Calculated properties

1. Cd2Sn2P3Sb [C2]: DFT-r2SCAN average electron effective mass 0.04 mₑ
2. ordered Ga₀.₅Al₀.₅Se [Pnma]: DFT-PBEsol average electron effective mass 0.33 mₑ
3. yttrium carbide (Y₄C₃) [I4̄3d]: DFT-r2SCAN average electron effective mass 0.22 mₑ
4. Ag2CaPbCl6 [R3]: vdW-DF3-opt1 average electron effective mass 1.13 mₑ
5. ordered Mg₀.₄Hg₀.₆Te [I4̄m2]: DFT-PBEsol (remark: doubtful: the gap is so narrow that the bands may be inverted) average electron effective mass 0.04 mₑ
6. Sc₂O₂S [Immm]: OFR2 average electron effective mass 0.70 mₑ
7. BiSb₃Nb₄O₁₆ [P1]: DFT-r2SCAN (remark: doubtful) average electron effective mass 1.72 mₑ
8. gold vanadium telluride (Au₃VTe₄) [P4̄3m]: DFT-r2SCAN (remark: doubtful) average electron effective mass 1.45 mₑ
9. Rb4ZnP2 [R-3m]: HISS average electron effective mass 0.29 mₑ
10. calcium yttrium silver selenide (CaYAgSe₃) [Cmcm]: DFT-r2SCAN average electron effective mass 0.82 mₑ
11. Li2InGaTe4 [I-4]: DFT-PBEsol average electron effective mass 0.21 mₑ
12. CuGa4AlTe8 [P-42m]: mTASK average electron effective mass 0.22 mₑ